Computed values

ωB97M-V//ωB97X-D3(BJ) run on gaseous Si(CH2Ph)F3, name: (benzyl)trifluorosilane finished: ΔE_relax (cation, neutral geometry → cation geometry) = -0.26 eV
PBEsol ΔSCF on r2SCAN+rVV10 geometries run on adsorbate-free Co (0001) facet, surface Co atom (bonded to 2 H and 9 Co; 0.1 Å above the adsorbate-free surface's top heavy atom; one of 2 alike) beside reacted H2 (split into 2 × H (on Co)), coverage = 1.19/nm2 (remark: other products may be lower; about the mean of a spin-split line) finished: ΔEB(Co 2p3/2) relative to the substrate line = -0.18 eV
HSE06 ΔSCF on r2SCAN+rVV10 geometries run on dehydrated amorphous SiO₂ with strained, exposed Si sites and 1.4 free OH/nm², P atom (bonded to 3 O and C) of intact adsorbed BuPO3H2, coverage = 0.69/nm2 (remark: its lab check passed, but had no case like this; one small patch, and a learned potential made the glass; the surface is metastable, as it has a lower form; at best metastable, as a reacted form is lower) finished: phosphorus 2p3/2 ionisation energy referred to the adsorbate-free surface's vacuum level after calibration against a single measured line = 140.75 eV
rev-vdW-DF2 run on an adlayer of NH on Al-terminated Al3Ti(110), 1.4 nm² cell (remark: not checked against measurements; lies above a mixture of thinner and denser layers in rev-vdW-DF2) finished: integral formation energy per adsorbate at 6.4 nm⁻², NH₃(g)/H₂(g) references = -0.87 eV, integral formation energy per adsorbate at 8.6 nm⁻², NH₃(g)/H₂(g) references = -0.82 eV, integral formation energy per adsorbate at 10.7 nm⁻², NH₃(g)/H₂(g) references = -0.80 eV
DFT-r2SCAN run on amorphous In-Ga-Zn-O (In:Ga:Zn = 2:1:2), Zn atom (with a share of the trapped electrons; neighbours O at 1.97, 1.99 and 2.43 Å; nearest metal Zn at 2.42 Å; 3.52 Å from the defect) at interstitial H (charge -1; as a hydroxyl; nearest metals Zn at 2.6 Å, In at 2.7 Å, In at 2.7 Å, In at 2.8 Å and Zn at 3.0 Å) (remark: not checked against measurements; a learned potential made the glass; metals trap two of the electrons, and in HSE06 such forms are almost never as stable as charge +1; includes a lasting rearrangement of the glass; without the cell's charged background, about 0.2 eV higher per unit of positive charge; with the core hole its sign may differ) finished: Zn 1s XPS binding energy shift (initial-state approximation) referenced to the mean of all Zn sites in the defect-free film = 0.93 eV, initial-state contribution to the Zn 1s binding energy shift, referenced to the same atom with no defect present = 0.66 eV
ωB97M-V//ωB97X-D3(BJ) run on gas-phase dissociation TaCl4(OiPr)⁻ → TaCl4⁻ + OiPr (remark: not checked against measurements; a ground state's spin is unsure) finished: 0 K dissociation energy = 4.42 eV
RPBE//rev-vdW-DF2 run on CH₃F bound to the (001) face of β-Mo₂N terminated by both molybdenum and nitrogen (remark: the same calculation in rev-vdW-DF2 missed its lab check) finished: binding energy to the surface (negative if bound) = 0.03 eV, formation energy referenced to gas-phase CH₄, HF and H₂ = 1.24 eV
DFT-r2SCAN run on HfZrO₄ [Pc, #7], C-H pair (C(O)–Hᵢ), polar orthorhombic phase, Hf and Zr in alternate (001) planes, charge +3, at a 3-fold site of O, C1 symmetry, local vibrational mode: the 5th highest of 5, an asymmetric O-C-O stretch (remark: its lab check passed, but had no case like this; the structure may be metastable in r2SCAN) finished: harmonic wavenumber = 886 cm-1, harmonic vibrational frequency of the deuterated defect (H → D) = 868 cm-1, vibrational frequency in the harmonic approximation with the defect's C labelled as ¹³C rather than ¹²C = 865 cm-1, harmonic LVM frequency with one ¹⁶O located 1.46 Å from the defect C replaced by ¹⁸O = 874 cm-1
DFT-r2SCAN run on monoclinic HfO2 [P21/c], As on Hf's site, net spin 1 μB at charge 0 and 0 μB at charge -1 (remark: one charge is never the lowest (negative U); the host also self-traps holes; from an extrapolated curve; such barriers missed their lab check, and real ones can be far lower) finished: Eb,p (classical, CC diagram, q = -1 before capture) = 0.05 eV
RPBE//rev-vdW-DF2 run on MoBr₃_ads on molybdenum (321) (remark: the same calculation in rev-vdW-DF2 missed its lab check on binding energies; some starts fell apart, so it may be short-lived) finished: Gibbs adsorption energy within the harmonic approximation at 200 °C and 10 Pa = -2.65 eV, Gibbs adsorption energy within the harmonic approximation at 300 °C and 10 Pa = -2.36 eV, Gibbs adsorption energy within the harmonic approximation at 400 °C and 10 Pa = -2.07 eV
harmonic transition-state theory on RPBE//rev-vdW-DF2 run on the reaction Zn(Me-amd)(C2H5)* → Zn(Me-amd)* + C2H5* on Ir(111), Me-amd: N,N'-dimethylacetamidinate (remark: an earlier saddle may be higher) finished: log10 kf(200 °C) in s⁻¹ = 7.2, log10 kf(300 °C) in s⁻¹ = 8.1, log10 kf(400 °C) in s⁻¹ = 8.8, log10 of the site-normalized backward rate constant in s⁻¹ at unit coverages, 300 °C = 3.7, log₁₀ of the surface reaction probability per collision from the gas phase at 300 °C = -9.1
HISS run on Si dangling bond (backed by two Si and one O) near the interface of SiO2 on Si(001) under 1.5% biaxial compression, depth in Si = 0.8 Å, relative to interface 2 (remark: one site in one model; the same calculation in HSE06 failed its lab check) finished: effective correlation energy U_eff at charge state 0 = 0.98 eV
rev-vdW-DF2 run on CNH* dissociation to CN* + H* on the RhAl(110) surface exposing both Al and Rh (remark: this method missed its lab check) finished: barrier height from the adsorbed reactant to the transition state = 0.94 eV
r2SCAN+rVV10 run on β-Si₃N₄(0001) covered with NH₂ (6.0 nm⁻²) and NH (6.0 nm⁻²), band of the N-H stretch of NH bonded to two Si (one mode per cell) at the reacting site after the step N-H* + MoCl5 → N-MoCl4* + HCl, computational cell 1.5 nm² in area (remark: not checked against measurements; the product may have lower forms) finished: IR band intensity per simulation cell (electric field along the surface normal) = 27 km/mol
RPBE run on the Σ9 (221)[1-10] symmetric tilt grain boundary in bcc W (remark: not checked against measurements) finished: separation energy = 4.28 J/m²
DFT-r2SCAN run on an O vacancy in amorphous In-Ga-Zn oxide (In:Ga:Zn = 1:3:2), mean over O sites bonded to 2 Ga + 1 Zn (remark: a learned potential made the glass; not checked against measurements) finished: relative energy with respect to the average oxygen site, charge +2 = 0.18 eV
scalar-relativistic Hartree-Fock run on an isolated pair of neutral La and Pt atoms, lowest electronic state found, head-on collision, by centre-of-mass energy (remark: not checked against measurements; lacks spin-orbit coupling, which matters here) finished: internuclear separation at closest approach for E = 1 eV = 1.963 Å, internuclear separation at closest approach for E = 3 eV = 1.875 Å, internuclear separation at closest approach for E = 10 eV = 1.710 Å, internuclear separation at closest approach for E = 30 eV = 1.510 Å, internuclear separation at closest approach for E = 100 eV = 1.259 Å
rev-vdW-DF2 run on atomic boron adsorbed on the Ni–Si-terminated (111) surface of NiSi, axes b < a < c, 1.3 B atoms/nm², most stable site finished: max. host atom displacement = 0.30 Å, elastic energy of the host crystal = 0.34 eV
DFT (LDA) run on yttrium-doped ZrO₂ in the polar Pca2_1 phase, Y on 6.25% of cation sites with compensating V_O on 1.56% of O sites, (111) film with εxx = εyy = +2% in the film plane, one Zr₃₀Y₂O₆₃ SQS supercell, homogeneous reversal via space group Pbcm, O atoms traversing the cation planes (remark: the same calculation in r2SCAN+rVV10 missed its lab check; real films switch at far lower fields) finished: intrinsic switching field from the maximum slope of the energy path, forward = 18.4 MV/cm, intrinsic coercive field for backward switching, from the steepest slope of the energy path = 17.0 MV/cm
PBE0-D3(BJ) run on gas-phase reaction SnEt2 → SnEt + Et finished: initial-state Sn-C bond length for the ligand that is lost = 2.199 Å, total WMBO to the leaving ligand = 0.92, relaxed force constant of the bond that breaks = 173 N/m, q_Bader(leaving ligand) in the reactant = -0.43 e, vertical bond dissociation energy, electronic energy only = 261 kJ mol⁻¹
DFT-r2SCAN run on an O vacancy near the interface of Hf0.5Zr0.5O2/SiO2 on Si(001), 1.8 Å into the amorphous Hf0.5Zr0.5O2 from interface 3, the second interface of SiO2 with Hf0.5Zr0.5O2, at a site bonded to 1 Hf + 1 Si (remark: one site in one model; shallow levels aren't counted) finished: Fermi-level-independent charge state within the band gap of Si = 0.00 e
DFT-r2SCAN run on interstitial O in amorphous InGaZnO4 of low density (4.75 g/cm³), charge -2, as an oxide ion, with O bonded to Ga at 1.88 Å, Zn at 1.94 Å, In at 2.11 Å, In at 2.28 Å (remark: a learned potential made the glass) finished: wavenumber of the highest harmonic normal mode of the defect in a frozen host = 633 cm-1, Bader charge on that O atom = -1.30 e
harmonic transition-state theory on rev-vdW-DF2 run on CH₃C(CH₂)N(ads) → CH₃C(CH)N(ads) + H(ads) on Si-terminated Mo₃Si(110) (remark: this method missed its lab check on barriers) finished: log10 kf(200 °C) in s⁻¹ = 4.7, log10 kf(300 °C) in s⁻¹ = 6.2, log10 kf(400 °C) in s⁻¹ = 7.2, log10 of the site-normalized backward rate constant in s⁻¹ at unit coverages, 300 °C = 6.4
ωB97X-D3(BJ) run on gaseous Ru(allyl)Cl(CO)3, name: (allyl)tricarbonylchlororuthenium finished: shortest Ru–C bond length (central atom to ligand) = 1.883 Å, maximum centre-to-ligand Ru–C distance = 2.224 Å, Ru–Cl separation = 2.422 Å, minimum bond angle θ(C–Ru–C) = 94 deg, largest angle subtended at Ru by two C atoms = 99 deg, minimum C-Ru-Cl angle = 84 deg